- bare Rh(111), surface Rh atom (bonded to H and 9 Rh, and to P of the adsorbate; 0.1 Å above the adsorbate-free surface's top heavy atom; one of 2 alike) beside reacted PH3 (split into HP (on Rh) and 2 × H (on Rh)), coverage 1.01 per nm²: r2SCAN ΔSCF on r2SCAN+rVV10 geometries (remark: its lab check passed, but had no case like this; other products may be lower) Rh 3d5/2 core-level binding energy relative to EF (calibrated against one experimental peak) 307.18 eV, Rh 3d5/2 chemical shift referenced to the substrate's own Rh 3d5/2 line -0.04 eV, ΔBE_initial(Rh 3d5/2) vs. substrate peak -0.31 eV, final-state (screening) contribution to the Rh 3d5/2 binding energy shift from the substrate line 0.27 eV